Simulation summary

compound, space group, case, method, theoretical band gap [eV]
Hg₆S₄SeTe, "P3m1, trigonal", -, WC, 0.00
CuPdP, "F4̄3m, cubic", -, DFT (r2SCAN), 0.00
Pb₄SnS₃Se₂, "Imm2, orthorhombic", -, evGW@r²SCAN, 0.30
Co₂RuSi₂, "I4/mmm, tetragonal", biaxially strained by +1% in the (001) plane, hybrid DFT (HSE06), 0.00